{"compound": "WAu", "space_group": "Cmme", "method": "r2SCAN meta-GGA", "formation energy [eV per atom]": 0.3}
{"compound": "MgCd2Zn2O5", "space_group": "R3m", "method": "r2SCAN meta-GGA", "formation energy [eV per atom]": -1.6}
{"compound": "NbTiRuC", "space_group": "P-6m2", "method": "PET-OMAD-S (machine-learned potential)", "formation energy [eV per atom]": -0.5}
{"compound": "Ta2Nb3W", "space_group": "R-3m", "method": "GGA-PBEsol", "formation energy [eV per atom]": 0.1}
{"compound": "Rb3BrI2", "space_group": "P-3m1", "method": "PBEsol+D3(BJ)", "formation energy [eV per atom]": -1.9}
{"compound": "TaPt2Ni", "space_group": "I-4m2", "method": "PET-OMat-S (machine-learned potential)", "formation energy [eV per atom]": -0.6}
{"compound": "NaLiPbGeS4", "space_group": "I-4", "method": "PET-OMat-S (machine-learned potential)", "formation energy [eV per atom]": -0.8}
{"compound": "RuGa3", "space_group": "P42/mnm", "method": "PET-OMat-S+D3(BJ) (machine-learned potential)", "formation energy [eV per atom]": -0.3}
{"compound": "NbMo3Se2Te6", "space_group": "P3m1", "method": "HSE06 hybrid DFT", "remark": "doubtful: it includes the strain energy of another functional's geometry", "formation energy [eV per atom]": -0.5}
{"compound": "In2BAlAs4", "space_group": "R3m", "method": "r2SCAN+D3(BJ)-ATM", "remark": "doubtful: it includes the strain energy of another functional's geometry", "formation energy [eV per atom]": -0.1}
{"compound": "MgCd2Zn3O6", "space_group": "P3m1", "method": "GGA-PBEsol", "formation energy [eV per atom]": -1.5}
{"compound": "Au2AgZn", "space_group": "P4/mmm", "method": "GGA-PBEsol", "formation energy [eV per atom]": -0.2}
{"compound": "MgScCu4", "space_group": "F-43m", "method": "DFT-LDA", "remark": "doubtful: it includes the strain energy of another functional's geometry", "formation energy [eV per atom]": -0.2}
{"compound": "AgTaTe3", "space_group": "Cmcm", "method": "HSE06 hybrid DFT", "remark": "doubtful: it includes the strain energy of another functional's geometry", "formation energy [eV per atom]": -0.3}
{"compound": "Ti2Nb3CN4", "space_group": "P-6m2", "method": "MS-PBEl", "formation energy [eV per atom]": -1.0}
{"compound": "Hf2AlB6", "space_group": "P6/mmm", "method": "RPA@r2SCAN", "formation energy [eV per atom]": -0.6}